First-principles data

r²SCAN run on CoFe₇ (space group Pmmm, #47) finished: magnetic moment on the cobalt atom = 1.91 μ_B
r²SCAN run on MoNi₂Si₃ (space group Pmc2₁, #26) finished: reflectivity (450 nm) = 43 %, reflectivity (550 nm) = 46 %, reflectivity (633 nm) = 47 %, reflectivity (650 nm) = 47 %
r²SCAN run on Nb₂PdRuSn₂ (space group I-42d, #122) finished: elastic shear modulus = 65.0 GPa, Young's modulus = 172 GPa, Poisson's ratio (μ) = 0.32, mass density = 8.80 g/cc, K = 161 GPa, universal anisotropy = 0.02
r²SCAN run on AlF₄In (space group I4/mcm, #140) finished: energy above the convex hull = 39 meV atom⁻¹, atomisation energy per atom = 4.75 eV atom⁻¹, mass density = 4.41 g/cc
r²SCAN+rVV10 run on ClIMgO₃ (space group Cmce, #64) finished: Bader partial charge averaged over Mg sites = 1.77 e, Bader partial charge averaged over I sites = 2.74 e, Bader partial charge averaged over Cl sites = -0.79 e, Bader partial charge averaged over O sites = -1.24 e
r²SCAN run on Ta₂Te (space group C2/m, #12) finished: mean atoms-in-molecules (AIM) basin volume for Ta = 17.4 Å³, mean atoms-in-molecules (AIM) basin volume for Te = 26.9 Å³
r²SCAN run on AlCu₃Sr₄ (space group Pmm2, #25) finished: unscreened Drude plasma energy = 3.49 eV, lowest principal unscreened plasma frequency = 2.01 eV, energy of the lowest-lying plasmon = 9.68 eV, −ε1/ε2 at 633 nm = 0.65, solar absorptance αs (opaque) = 36 %, T_vis of a 10 nm film = 46 %
r²SCAN run on Na₂O₆SiU (space group P4₂/m, #84) finished: Bader partial charge averaged over Na sites = 0.90 e, Bader partial charge averaged over U sites = 3.07 e, Bader partial charge averaged over Si sites = 3.30 e, Bader partial charge averaged over O sites = -1.36 e
r²SCAN+rVV10 run on CrTe₆V₂ (space group C2/m, #12) finished: Bader partial charge averaged over Cr sites = 0.93 e, Bader partial charge averaged over V sites = 1.14 e, Bader partial charge averaged over Te sites = -0.53 e
r²SCAN run on CrRb₃S₆Sc₂ (space group C2/m, #12) finished: magnetization M = 0.25 Bohr magnetons per atom
r²SCAN+rVV10 run on As₂BaHgSr (space group Cmc2₁, #36) finished: energy above the convex hull = 0.0 meV atom⁻¹, atomisation energy per atom = 3.32 eV atom⁻¹, mass density = 6.39 g/cc, SOC-corrected formation energy = -1.123 eV atom⁻¹
r²SCAN run on Au₆CaSn₂ (space group P4/mmm, #123) finished: reflectivity (450 nm) = 64 %, reflectivity (550 nm) = 64 %, reflectivity (633 nm) = 59 %, reflectivity (650 nm) = 58 %